1. amorphous Si3N4 with 4.3 NH2 and 4.3 NH per nm² versus amorphous SiO2 with 4.1 OH per nm², initial uptake of HfI4 with no inhibitor, precursor at 10 Pa: transition-state theory on ωB97M-V//r2SCAN+rVV10 (no better than guessing on published processes) (remark: r2SCAN+rVV10 missed its lab check on sticking probabilities; first steps on ideal surfaces, not a film's selectivity; one patch of a glass that a learned potential made; the reference surface relaxed to a lower form; the slab has a lower form; this approach missed its lab check on selectivity; uptake on Si3N4 may be too high) log10 of the uptake rate ratio of Si3N4 to SiO2 at 150 °C 0.0, log10 of the uptake rate ratio of Si3N4 to SiO2 at 250 °C 0.0, log10 of the uptake rate ratio of Si3N4 to SiO2 at 350 °C 0.0